We ran r2SCAN on SrLi₄Sb₂ (R-3m) and found that its mean electron effective mass is 0.38 electron masses.

When HfAgCuMgTe₄ (I-4) is calculated with mTASK, the mean electron effective mass is 0.48 electron masses.